Simulation summary

Q: What does PBEsol ΔSCF on r²SCAN+rVV10 geometries give for a surface Hf atom (bonded to 6 O, and to O of the adsorbate; 1.8 Å below the adsorbate-free surface's top heavy atom; one of 2 alike) beside reacted 2,2,6,6-tetramethyl-3,5-heptanedione (enol) (split into C11H19O2 (on Hf) and H (on O)) on hydroxylated monoclinic HfO2 (-111) facet with 2.3 terminal OH and 2.3 μ-OH groups per nm² (adsorbed at an areal density of 0.57/nm²) (remark: its lab check passed, but had no case like this; its calibration, in a metal, may not carry over; other products may be lower; less sure for a transition metal in a compound)?
A: The Hf 4f7/2 BE (vs. E_vac of the adsorbate-free surface, one-point calibration to experiment) is 21.09 eV.

Task: estimate the PBEsol + Kubo-Greenwood result for randomly distributed substitutional Ti on Si sites in titanium monosilicide (TiSi) (Pnma, no. 62) (defect concentration 3.1 per 100 sites overall, 6% on the Si sublattice, FM starting configuration, frozen lattice, orientationally averaged, 1/ρ = 1/ρ_↑ + 1/ρ_↓) (remark: spin mixing could raise it; may be somewhat high, as the method gives the perfect crystal a resistivity too; the host has few or slow carriers, so it may be off severalfold; relaxed without spin).
Answer: residual resistivity ρ_0 157 μΩ cm and residual electrical resistivity normalized by defect concentration 50 μΩ cm per % of sites

Task: estimate the hybrid DFT (HSE06) result for Hf-site Fe in hafnon (hafnium silicate) (charge +1, spin 7/2, about C1 symmetry, nucleus: O with 1 Si at 1.63 Å, 1 Fe at 1.98 Å and 1 Hf at 2.26 Å, 1.98 Å from the atom with the most spin).
Answer: ¹⁷O principal hyperfine coupling constant (smallest in magnitude) -10.0 MHz, ¹⁷O principal hyperfine coupling constant (middle by magnitude) -11.4 MHz, ¹⁷O principal hyperfine coupling constant (largest in magnitude) -15.1 MHz and core correction A_1c to the ¹⁷O Fermi-contact hyperfine coupling 1.82 MHz

Task: estimate the DFT (r2SCAN) result for HfO2 (polar orthorhombic, No. 29) doped with Sc and V on 3.12% and 3.12% of the cation sites respectively (mechanically free, single SQS configuration Hf30ScVO64, uniform polarization flip, spacer layers turn polar and polar layers turn into spacers) (remark: not checked against measurements).
Answer: energy of the switched state referenced to the as-built state, dopants staying on the same sites -1.0 meV per formula unit and P_sp (half the switching charge along c) 47.7 μC/cm2

Q: What does RPBE//r²SCAN+rVV10 give for the reaction Ga(C2H5)3(g) → Ga(C2H5)2* + C2H5* (dissociative adsorption) at the two atoms of one dimer (bare Ge and bare Ge) on otherwise H-terminated Ge(001)-(2×1) (in-plane supercell area 2.56 nm²) (remark: r2SCAN+rVV10 missed its lab check on barriers)?
A: The E_a from the adsorbed state is 0.52 eV, the E_TS − E(separated reactants) is 0.89 eV, the activation energy for the back reaction is 1.90 eV and the overall kinetic barrier (largest cumulative energy climb between any state and a later one) is 0.89 eV.

Task: estimate the RPBE ΔSCF on r²SCAN+rVV10 geometries result for a C atom (in CH3; bonded to 3 H, and to Pd of the surface; one of 2 alike) of reacted InMe3 (split into CH3In (on Pd) and 2 × CH3 (on Pd)) on pristine Pd(111) (adsorbed at an areal density of 0.95/nm²) (remark: not checked against measurements; other products may be lower).
Answer: chemical shift ΔE_b of the C 1s core level, vacuum-referenced by adding the adsorbate-free surface's work function, relative to C bound to 3 H and In in an isolated In(CH3)3 molecule -1.29 eV

Task: estimate the HSE06 on r²SCAN geometries result for an O atom (neighbours Zn at 1.88 Å (which has 4 O), Zn at 1.91 Å (3 O), Zn at 1.97 Å (4 O); 2.32 Å from the defect) at an O vacancy with one H 3.4 Å away (charge -1; as H on metal; the missing O was bonded to 4 Zn; the metals nearest to the vacant site are In at 1.8 Å, Zn at 1.9 Å, Zn at 1.9 Å, Zn at 2.7 Å and Zn at 3.1 Å) in amorphous In-Zn-O with In:Zn = 1:3 (remark: such values missed their lab check; a learned potential made the glass; it may ionize in a larger cell; metals trap two of the electrons, and in HSE06 such forms are almost never as stable as charge +1; the sign means little, as η is near 1).
Answer: C_Q(¹⁷O) 5.23 MHz and asymmetry parameter of the nuclear quadrupole interaction 0.87

Task: estimate the rev-vdW-DF2 result for BH3 adsorbed on Mo(321) with an Br precoverage of 6.3 nm⁻² (slab cell with a surface area of 1.11 nm²).
Answer: smallest bond length between B of the adsorbate and Mo of the surface 2.34 Å, smallest bond length between H of the adsorbate and Mo of the surface 1.90 Å and max. B-H bond length (adsorbate) 1.42 Å

Task: estimate the RPBE//rev-vdW-DF2 result for the reaction Ru(CH3C(O)CHC(CH2)O)(acac)* → Ru(acac)* + CH3C(O)CHC(CH2)O* on Al/Ru-terminated RuAl(110) (acac: acetylacetonate) (remark: DFT didn't follow the whole path).
Answer: activation energy from the adsorbed reactant 1.13 eV

Q: What does rev-vdW-DF2 give for a single zinc adatom on a bare InP(110) surface (remark: the same calculation in r2SCAN+rVV10 missed its lab check on barriers; the adatom is metastable, as it's lower once it enters or rearranges the surface)?
A: The ΔE_hop, easy direction is 0.409 eV and the second-lowest directional hopping barrier for surface diffusion is 0.618 eV.

Q: What does HSE06 on r²SCAN geometries give for a Ga atom (bonded to 4 O; 2.99 Å from the defect) at an O vacancy holding one H (charge +1; as H on metal; the missing O was bonded to 2 Ga and 1 Zn; nearest metals Zn at 1.7 Å, Ga at 1.8 Å, Ga at 3.1 Å, Ga at 3.3 Å and Ga at 3.3 Å) in amorphous Ga-Zn-O with Ga:Zn = 2:1 (remark: such values missed their lab check; a learned potential made the glass)?
A: The ⁷¹Ga quadrupolar coupling constant C_Q is -17.7 MHz.

Task: estimate the rev-vdW-DF2 result for the dissociation of adsorbed CH3CH(CH3)OH into adsorbed CH3CH(CH2)OH and H on the Ru(0001) surface precovered with 1.9 MeCp ligands per nm² (slab cell with a surface area of 1.59 nm²) (remark: this method missed its lab check on clean surfaces' barriers; any barrier to entering the layer is left out).
Answer: E_a,app (from the gas-phase reactant) -0.03 eV

Q: What does r²SCAN+rVV10 give for the reaction F* + SiMe3* → SiMe3F (ligand's removal by a reducing agent's fragment; following SiMe3F → SiMe3* + F*; the grafted Si is bonded to three Co of the surface) on Co(0001) clean surface (in-plane supercell area 0.84 nm²) (remark: not checked against measurements)?
A: The overall reaction energy, products separated is 0.43 eV.

Task: estimate the r²SCAN on HSE06 geometries result for a pair made of Zr-site La and Zr-site Ti in monoclinic zirconia (charge -2, spin 1/2, about C1 symmetry, nucleus: O with 1 Ti at 1.92 Å, 1 Zr at 2.05 Å and 1 La at 2.27 Å, 1.92 Å from the atom with the most spin).
Answer: ¹⁷O nuclear quadrupole coupling e²Qq/h 2.17 MHz and net spin within the atom's Voronoi cell 0.008 electrons

Task: estimate the DFT (r2SCAN) result for a Ga atom (bonded to 4 O; 3.60 Å from the defect) at an O vacancy (charge +2; the missing O was bonded to 3 Ga; nearest metals Ga at 1.7 Å, Ga at 2.3 Å, Ga at 2.3 Å, Ga at 3.4 Å and Ga at 3.6 Å) in amorphous multicomponent oxide with In, Ga and Zn cations in a mole ratio of 1:4:1 (remark: such values missed their lab check; a learned potential made the glass).
Answer: ⁷¹Ga quadrupolar coupling constant C_Q 29.4 MHz and asymmetry parameter of the nuclear quadrupole interaction 0.79

Q: What does G0W0@ωB97X-D3(BJ)//ωB97X-D3(BJ) give for gaseous ZnCl(NEt2) (name: chloro(diethylamido)zinc) (remark: not checked against measurements)?
A: The binding energy of occupied level 8 counted down from the HOMO, degenerate levels counted once is 14.1 eV, the binding energy of occupied level 9 counted down from the HOMO, degenerate levels counted once is 14.8 eV, the binding energy of occupied level 10 counted down from the HOMO, degenerate levels counted once is 15.5 eV, the binding energy of occupied level 11 counted down from the HOMO, degenerate levels counted once is 16.0 eV, the binding energy of occupied level 12 counted down from the HOMO, degenerate levels counted once is 16.2 eV and the binding energy of occupied level 13 counted down from the HOMO, degenerate levels counted once is 17.5 eV.